Simulation summary

Calculations on a F<sub>C</sub> center in 4H-carborundum [P6<sub>3</sub>mc, hexagonal] (4H polytype, charge -1, Cs symmetry, atom: the defect's F, with 1 Si as neighbours) with r2SCAN yield an ω<sub>E</sub> (stiffest axis, all other atoms clamped) of 599 cm^-1, an Einstein wavenumber along the intermediate principal axis (all other atoms fixed) of 313 cm^-1 and a single-atom vibrational frequency in the softest direction with all other atoms frozen of 180 cm^-1.

With r2SCAN, we obtain for a Si<sub>Ga</sub> center in beta-gallia [C2/m, monoclinic] (charge +1, at a 4-fold site of Ga, Cs symmetry, atom: the defect's Si, with 4 O as neighbours) an ω<sub>E</sub> (stiffest axis, all other atoms clamped) of 652 cm^-1, an Einstein wavenumber along the intermediate principal axis (all other atoms fixed) of 639 cm^-1 and a single-atom vibrational frequency in the softest direction with all other atoms frozen of 600 cm^-1.